reaction Rh(EtCp)(cod)* + O* → Rh(cyclo[C(CHCH3)CHCHCHCH])(cod)* + OH* on Rh(111) precovered with 7.6 O per nm², 1.57 nm² cell, cod: 1,5-cyclooctadiene; optB88-vdW//rev-vdW-DF2 (remark: the same calculation in rev-vdW-DF2 missed its lab check on clean surfaces' barriers; includes a transfer of charge that depends on the cell, and is probably overstated; the layer has a lower arrangement that the search missed; the search may have missed a lower arrangement of the layer; a lower minimum lies just before the saddle); activation barrier with respect to the separately adsorbed reactants 0.77 eV
TiTaN₂ in #141, Ga diffusing interstitially, chemically ordered alloy; optB86b-vdW on r²SCAN geometries (remark: not checked against measurements); Em along [010] 1.34 eV; 3D migration barrier 1.59 eV; dissolution energy of Ga at the rate-limiting saddle point (reference: bulk gallium) 10.64 eV; energy of the true interstitial relative to the lowest-energy configuration, in which it occupies a host site 1.14 eV; migration barrier for purely interstitial diffusion, without occupying a host lattice site 0.19 eV
adsorbate-free Ti (0001) facet, surface Ti atom (bonded to H and 10 Ti; 0.2 Å below the adsorbate-free surface's top heavy atom) beside reacted acetylacetone (enol) (split into C5H7O (on Ti), O (on Ti) and H (on Ti)), adsorption density 0.84 nm⁻²; RPBE ΔSCF on r²SCAN+rVV10 geometries (remark: its lab check passed, but had no case like this; other products may be lower); BE(Ti 2p3/2) relative to the Fermi edge with single-line experimental calibration 453.53 eV; Ti 2p3/2 chemical shift referenced to the substrate's own Ti 2p3/2 line -0.20 eV
CoH(PF₃)₄* dissociation to CoH(PF₃)₃* + PF₃* on Si-precovered CoSi(100) (Co/Si termination, 14.1 Si adatoms nm⁻²), supercell area of 1.56 nm²; rev-vdW-DF2 (remark: this method missed its lab check on clean surfaces' barriers); forward barrier Ea,fwd, referenced to the adsorbed reactant 1.25 eV; ETS − E(gas-phase reactant) 0.60 eV
RhAl in Pm-3m, Os on Rh's site; optB86b-vdW on r²SCAN geometries (remark: not checked against measurements); heat of solution of osmium (references: bulk Os and bulk Rh) 0.99 eV
vitreous LaAlO₃, reaction La-O + CH3OH → La-OCH3 + H-O of one molecule with one La-O bond, one 2.37 Å bond taken as a low-product site, its attacked La bound to 6 O and its leaving O bound to 4 La at 96°, 115° and 138° to the bond; PBE0-D3(BJ) on r²SCAN+rVV10 geometries (remark: the same calculation in r2SCAN+rVV10 missed its lab check on reaction energies; a learned potential made the glass; other bonds change too; the search is unsure in glasses with a metal; the molecule splits at another bond first; the attacked bond doesn't fully break); product-state energy with the free molecule plus empty glass as the zero of energy (negative = more stable) -1.38 eV
amorphous In-Ga-Zn oxide (In:Ga:Zn = 2:1:3), O atom (bonded to 1 In, 1 Ga and 2 Zn; 3.41 Å from the defect) at an O vacancy (charge 0; the missing O was bonded to 2 In and 1 Zn; nearest metals Zn at 1.3 Å, In at 2.1 Å, In at 2.2 Å, Ga at 2.9 Å and Ga at 3.0 Å); r²SCAN (remark: not checked against measurements; a learned potential made the glass; with the core hole its sign may differ); O 1s binding energy shift in the initial-state approximation, relative to the O mean in the pristine film 0.37 eV; O 1s binding energy shift in the initial-state approximation, relative to the same atom without the defect -0.20 eV
hydroxylated monoclinic HfO₂ (001) facet with 7.6 μ-OH groups per nm², O atom (in MoO2; bonded to Mo) of the adsorbed product of the step O-H* + O-MoO2Cl* → (O)2MoO2* + HCl (earlier: MoO2Cl2 binds at O-H and loses Cl as HCl), adsorption density 0.95 nm⁻²; PBEsol ΔSCF on r²SCAN+rVV10 geometries (remark: its lab check passed, but had no case like this; the product may have lower forms); EB(O 1s) (adsorbate-free surface E_vac = 0, calibrated to one experimental line) 535.82 eV; O 1s chemical shift referenced to the substrate's own O 1s line 0.42 eV
m-ZrO₂, La–H complex (La(Zr)–Hᵢ), charge -1, spin 1/2, about C1 symmetry, nucleus: Zr with 7 O at 2.06 to 2.28 Å, 3.58 Å from the atom with the most spin; DD-PBE0 on HSE06 geometries (remark: not checked against measurements; this charge is never the stable one); quadrupole interaction constant eQV_zz/h for zirconium-91 -18.1 MHz
hydroxyl-terminated wurtzite ZnO(0001) with bridging OH at a surface density of 5.6 nm⁻², surface O atom (bonded to H and 2 Zn; accepting an H bond from O; 0.2 Å above the adsorbate-free surface's top heavy atom) beside the adsorbed product of the step O-H* + InMe2(dmp) → O-InMe(dmp)* + CH4 (dmp = 3-dimethylaminopropyl), adsorption density 0.92 nm⁻²; r²SCAN on r²SCAN+rVV10 geometries (remark: the slab has an unscreened polarization field; the product may have lower forms); atoms-in-molecules (AIM) charge on O in the ground state -1.29 e; Bader charge on O in the core-hole state, including the charge of the hole -0.81 e
4H-SiC, Si–Ti complex (Si(C)–Ti(Si)), 4H polytype, charge -1, spin 1/2, on the quasi-cubic site of C and the quasi-cubic site of Si, about Cs symmetry, nucleus: Si with 4 C at 1.83 to 1.95 Å and 1 Ti at 2.64 Å, 2.64 Å from the atom with the most spin, mean of 2 alike; HSE06; site spin magnetisation (Voronoi-cell integration) 0.030 electrons; PAW-sphere s spin population of the atom 0.001 electrons; Np↑ − Np↓ in the atom's PAW sphere -0.002 electrons; integrated d spin density inside the atomic PAW sphere 0.012 electrons
reaction Ir(EtCp)(CO)2* → Ir(EtCp)(CO)* + CO* on Ir(111) precovered with 5.6 NH per nm², supercell area of 1.61 nm²; RPBE//rev-vdW-DF2 (remark: the layer has a lower arrangement that the search missed; the barrier may be too high, as the path starts above the reactants' lowest state; the layer rearranges into a higher form than its reference, and a lower one may exist; the search may have missed a lower arrangement of the layer); ETS − E(gas-phase reactant) 0.93 eV
a-InGaO (In:Ga = 3:1), O atom (bonded to 3 In; 2.53 Å from the defect) at an O vacancy holding two H (charge 0; as two H on metals; the missing O was bonded to 2 In and 2 Ga; nearest metals Ga at 1.8 Å, In at 2.3 Å, Ga at 2.5 Å, In at 2.6 Å and Ga at 3.5 Å); r²SCAN (remark: such values missed their lab check; a learned potential made the glass); ¹⁷O quadrupole coupling C_Q (eQV_zz/h) 4.89 MHz; asymmetry parameter η of the electric field gradient tensor 0.50
WC in #187, Au diffusing by the vacancy mechanism, on the C sublattice, in a pair with one C vacancy; RPBE on r²SCAN geometries (remark: not checked against measurements; the host rearranges differently round the pair and the lone vacancy); vacancy–solute binding energy, positive for attraction 0.80 eV
cubic GaAs, Be–vacancy complex (Be(Ga)–V(As)), charge +1, spin 1/2, about Cs symmetry, nucleus: Ga with 3 As at 2.40 to 2.41 Å, 4.22 Å from the atom with the most spin, mean of 2 alike; PBEsol on HSE06 geometries (remark: this charge is never the stable one; the isotropic part lacks core polarization); ⁶⁹Ga isotropic hyperfine coupling 19.6 MHz; ⁶⁹Ga anisotropic hyperfine parameter b (A∥ = a + 2b) 17.4 MHz
TaN in #187, V_Ta–Ar complex, Ar adjacent to 6 N and 8 Ta, E_f(vacancy) included, reference states: Ar gas for the solute, pure Ta for the removed atom; r²SCAN (remark: not checked against measurements); solution energy E_sol excluding zero-point energy 10.55 eV; heat of solution with zero-point correction 10.60 eV
Al2O3 on Al0.25Ga0.75N(0001), Al atom (bonded to 5 O at 1.80 to 2.08 Å; 1.9 Å from the defect's centre; 2.9 Å into the amorphous Al2O3 from the interface at the Ga face (0001) of Al0.25Ga0.75N) at an O vacancy (charge 0; 3.0 Å into the amorphous Al2O3 from the interface at the Ga face (0001) of Al0.25Ga0.75N) in a stack; r²SCAN ΔSCF on HSE06 geometries (remark: atoms' shifts narrowly missed their lab check; one small model of the interface; the glass has partly ordered; the frozen core made Al's shifts 12% off in test molecules); Al 2p BE shift vs. the same atom without the defect -0.73 eV
W in #223, S diffusing interstitially, at the highest-energy saddle point for 3D diffusion, S coordinated by 5 W; r²SCAN; minimum S-W distance 2.14 Å; d(S–nearest ideal W site) 1.56 Å; sulfur hopping distance 2.53 Å
HI* → H* + I* on F-precovered Mo(110) (10.7 F/nm²), supercell area of 1.12 nm²; rev-vdW-DF2 (remark: this method missed its lab check on clean surfaces' barriers; an adsorbed state may be short-lived; the layer has a lower arrangement that the search missed; the layer rearranges into a higher form than its reference, and a lower one may exist; the saddle is mainly another motion than the bond's breaking; the top lies below the separated reactants or products); forward barrier Ea,fwd, referenced to the adsorbed reactant -0.04 eV
bixbyite (Ia-3) In₂O₃ with a hydroxylated (111) face carrying bridging OH at an areal density of 3.4 nm⁻², C atom (in CH3O; bonded to 3 H and O) of the adsorbed product of the step OH* + MeOH → OMe* + H2O, adsorption density 0.56 nm⁻²; PBEsol ΔSCF on r²SCAN+rVV10 geometries (remark: the product may have lower forms); EB(C 1s) (adsorbate-free surface E_vac = 0, calibrated to one experimental line) 290.33 eV
reaction Hf(N(CH3)2)3Cp(g) + 1/2 Si2Cl6(g) → HfSi(s) + 4 C2H4(g) + 3 HCN(g) + 1/2 H2(g) + 3 HCl(g); optB88-vdW//rev-vdW-DF2 (remark: this method missed its lab check, putting depositions too far uphill); electronic energy of reaction 10.60 eV; ΔG_rxn (200 °C, each gas at 1 bar) 3.22 eV; ΔG_rxn (300 °C, each gas at 1 bar) 1.88 eV; ΔG_rxn (400 °C, each gas at 1 bar) 0.54 eV
anatase TiO₂ with 4 Sb_Ti + 1 Ti vacancy per 12 f.u., stress-free P1 structure, lowest-energy arrangement identified, parent anatase axes, a ≤ b; r²SCAN+rVV10 (remark: not checked against measurements); a-axis lattice constant 3.848 Å; lattice constant b 3.860 Å; length of lattice vector c 9.582 Å; cell volume per formula unit 35.58 Å³; maximum absolute deviation of the lattice angles α, β, γ from 90° 0.3 °
In impurity at the hcp-Ru Σ13(31-40)[0001] STGB, solute coverage of one atom per 0.83 nm²; RPBE (remark: only its sign in r2SCAN was checked against measurements; the host has moments that may be an artifact); Δ(2γ_int) per solute atom in the Rice-Wang model, solute at its most stable site on either fracture surface (negative = embrittling) -1.49 eV
a-InZnO (In:Zn = 2:1), O atom (bonded to 4 In; 2.96 Å from the defect) at an O vacancy with one H 3.1 Å away (charge -1; as H on metal; the missing O was bonded to 3 In; the metals nearest to the vacant site are In at 1.5 Å, In at 2.1 Å, In at 2.4 Å, Zn at 2.4 Å and In at 3.6 Å); r²SCAN (remark: such values missed their lab check; a learned potential made the glass; it may ionize in a larger cell; metals trap two of the electrons, and in HSE06 such forms are almost never as stable as charge +1; includes a lasting rearrangement of the glass); ¹⁷O quadrupole coupling C_Q (eQV_zz/h) 1.06 MHz; asymmetry parameter η of the electric field gradient tensor 0.73
cubic Y₂O₃ in #206, Ca–Zr complex (Ca(Y)–Zr(Y)), charge -1, spin 1/2, on the Y site with 6 O at a mean 2.28 Å and the Y site with 6 O at a mean 2.28 Å, about C1 symmetry, nucleus: O with 1 Zr at 2.17 Å, 2 Y at 2.26 to 2.35 Å and 1 Ca at 2.44 Å, 2.17 Å from the atom with the most spin; r²SCAN on HSE06 geometries; eQV_zz/h at the ¹⁷O nucleus -1.44 MHz; site spin magnetisation (Voronoi-cell integration) 0.015 electrons
periclase (MgO), B–vacancy complex (B(Mg)–V(Mg)), charge 0, spin 1/2, about Cs symmetry, nucleus: O with 5 Mg at 2.13 to 2.23 Å, with the most spin; DD-PBE0 on HSE06 geometries (remark: HSE06, which gave the structure, may spread the hole too far); ¹⁷O isotropic hyperfine coupling constant -51.3 MHz; axial component of the ¹⁷O hyperfine tensor, (A∥ − A_iso)/2 -125 MHz; eQV_zz/h at the ¹⁷O nucleus -15.9 MHz; site spin magnetisation (Voronoi-cell integration) 0.848 electrons
Hf_Si substitutional defect near the interface of Hf₀.₅Zr₀.₅O₂(100) in its orthorhombic phase on amorphous SiO₂, a-SiO₂ side, 1.0 Å from interface 2, site with 5 O nearest neighbors; r²SCAN (remark: one site in one model; a metastable level in HSE06; the same calculation in HSE06 missed its lab check); (+1/0) charge transition level above the VBM of orthorhombic Hf₀.₅Zr₀.₅O₂ 0.57 eV
freestanding monolayer h-BN, one impact of a neutral 5 eV Cl atom, incident along the normal, on a line that passes 0.71 Å from B at the top and 0.73 Å from N at the top, slab at 0 K; r²SCAN molecular dynamics (remark: not checked against measurements; one trajectory, not a mean); energy along the normal that the reflected Cl lacks to escape 0.12 eV; lateral kinetic energy of the reflected Cl (as it comes clear) 0.1 eV
elementary step tmeda* → CH₃N(CH₃)CH₂CHN(CH₃)CH₃* + H* on the Co/Si-terminated (110) surface of CoSi₂, tmeda: tetramethylethylenediamine; optB88-vdW//rev-vdW-DF2 (remark: not checked against measurements); ΔE_rxn (species adsorbed separately) -0.26 eV
aqueous-phase deprotonation reaction [Sc(H₃SiO₄)(H₂O)₅]²⁺ → [Sc(H₃SiO₄)(OH)(H₂O)₄]⁺ + H⁺, ligand, in any protonation state: silicate; ωB97M-V/SMD//B3LYP-D4 with 12 explicit outer waters (remark: this method missed its lab check; the method's mean absolute error on like measurements is 1.6 log units); pKa value at 25 °C 2.2; ΔG° of reaction at 25 °C 12.6 kJ mol⁻¹
HfSiO4 in I41/amd, F on O's site next to Ti on Hf's site, charge 0, spin 1/2, about Cs symmetry, nucleus: Ti with 7 O at 2.01 to 2.33 Å, part of the defect and with the most spin; PBEsol on HSE06 geometries (remark: transition-metal guests' couplings missed their lab check; much of the isotropic part may be the PAW potential's error; the orbital term is left out, and may be large); ⁴⁷Ti Fermi contact term a_iso 37.2 MHz
[Hf(C₂H₂O₃)(H₂O)₆]2+ in water, dodecahedral, singlet, ligand bound by 1 alcohol O and 1 carboxyl O; ligand, in any protonation state: glycolate; ωB97M-V/SMD//B3LYP-D4 with 12 explicit outer waters; net intrinsic atomic orbital charge of the outer-sphere water molecules 0.55 e